First-principles data

* amorphous HfO2 slab terminated by 6.7 F per nm², tricarbonyl(trimethylenemethane)ruthenium adsorbed on a full inhibitor layer of butanethiol (bound by BuSH + F* → C4H9S* + HF; 4.2 per nm²), less one molecule per cell,, 1.19 nm² cell: r2SCAN+rVV10 (remark: not checked against measurements; one patch of a glass that a learned potential made; the slab has a lower form) molecular E_ads, negative for exothermic adsorption -0.78 eV
* bare TiN(100), reaction [C6H5N]H* + Mn(iPr-amd)2 → [C6H5N]Mn(iPr-amd)* + HiPr-amd (Mn(iPr-amd)2 = bis(N,N'-diisopropylacetamidinato)manganese) at a full inhibitor layer of aniline (bound by aniline → C6H6N* + ½ H2; 4.5 per nm²), 1.78 nm² cell, gas at 10 Pa: transition-state theory on r2SCAN+rVV10 (remark: not checked against measurements; a structure isn't fully relaxed; from a constrained structure, not a true saddle; with estimated vibrations) Arrhenius activation energy of the reaction from the adsorbed state at 250 °C 4.99 eV, base-10 logarithm of the Arrhenius A factor for reaction from the adsorbed precursor state in s⁻¹ at 250 °C 12.1, log10(k/s⁻¹) from the adsorbed state at 250 °C -36.0, decadic logarithm of the reaction probability per incident molecule at 250 °C -50.9
* a-Si3N4 with 4.3 NH2/nm² and 4.3 NH/nm², reaction N-H* + Al(iBu)3 → N-Al(iBu)2* + isobutane (Al(iBu)3 = triisobutylaluminium), 2.33 nm² cell, gas at 10 Pa: transition-state theory on r2SCAN+rVV10 (remark: this method missed its lab check on sticking probabilities; a lower path may exist; its edge-sharing tetrahedra may be unusually reactive; one patch of a glass that a learned potential made; the slab has a lower form) Arrhenius activation energy of the reaction from the adsorbed state at 250 °C 1.06 eV, base-10 logarithm of the Arrhenius A factor for reaction from the adsorbed precursor state in s⁻¹ at 250 °C 10.7, log10(k/s⁻¹) from the adsorbed state at 250 °C 0.5, base-10 logarithm of the reverse rate coefficient in s⁻¹ at 250 °C -8.2, decadic logarithm of the reaction probability per incident molecule at 250 °C -1.4
* hydroxylated monoclinic ZrO2 (-111) surface, 4.5 bridging OH/nm², with the reaction product of O-H* + MoOCl4 → O-MoOCl3* + HCl, reaction MoOCl3* + H2 → MoHOCl2* + HCl, 1.33 nm² cell: r2SCAN+rVV10 (remark: not checked against measurements) barrier height measured from the adsorbed state 1.32 eV, transition-state energy relative to the separated reactants 1.13 eV, reaction energy to the adsorbed products, relative to the separated reactants 1.09 eV, reaction energy from the separated reactants to the separated products 1.22 eV, ΔE_des (gaseous product) 0.13 eV